Computed values

Zr6Zn6N in Fd-3m, no. 227 / DFT-r2SCAN / avg. Bader charge (Zr): 0.99 e / avg. Bader charge (Zn): -0.68 e / avg. Bader charge (N): -1.90 e
CaAgTaS4 in Cmcm, no. 63 / r²SCAN+rVV10 / avg. Bader charge (Ag): 0.46 e / avg. Bader charge (Ca): 1.55 e / avg. Bader charge (Ta): 2.11 e / avg. Bader charge (S): -1.03 e
Y3Co2Al7 in R-3m / DFT-r2SCAN / avg. Bader charge (Y): 1.47 e / avg. Bader charge (Co): -2.82 e / avg. Bader charge (Al): 0.18 e
FrFeVF6 in Imma, no. 74 / r²SCAN+U / avg. Bader charge (Fr): 0.96 e / avg. Bader charge (Fe): 1.62 e / avg. Bader charge (V): 2.12 e / avg. Bader charge (F): -0.78 e
Ti5Sn4 in P63/mcm / DFT-r2SCAN / avg. Bader charge (Ti): 1.05 e / avg. Bader charge (Sn): -1.31 e
wurtzite zinc(II) sulfide in P6_3mc, no. 186 / DFT-r2SCAN / avg. Bader charge (Zn): 0.97 e / avg. Bader charge (S): -0.97 e
CoPt2Sn4 in R-3m, no. 166 / DFT-r2SCAN / avg. Bader charge (Co): 0.01 e / avg. Bader charge (Pt): -1.25 e / avg. Bader charge (Sn): 0.62 e
FrFe2Se3 in Cmcm, no. 63 / r²SCAN+rVV10 / avg. Bader charge (Fr): 0.82 e / avg. Bader charge (Fe): 0.86 e / avg. Bader charge (Se): -0.85 e
NaFe2(HPO4)(PO4) in P-1 / r²SCAN+U / avg. Bader charge (Na): 0.91 e / avg. Bader charge (Fe): 1.50 e / avg. Bader charge (H): 0.67 e / avg. Bader charge (P): 3.88 e / avg. Bader charge (O): -1.54 e
C13H16N4PtS4 in P-1, no. 2 / r²SCAN+rVV10 / avg. Bader charge (N): -1.26 e / avg. Bader charge (H): 0.05 e / avg. Bader charge (Pt): 0.28 e / avg. Bader charge (C): 0.29 e / avg. Bader charge (S): 0.03 e
MgIn12Bi7 in R-3, no. 148 / r²SCAN+rVV10 / avg. Bader charge (Mg): 1.44 e / avg. Bader charge (In): 0.16 e / avg. Bader charge (Bi): -0.49 e
Sc5Mg4 in P63/mcm / DFT-r2SCAN / avg. Bader charge (Sc): 0.72 e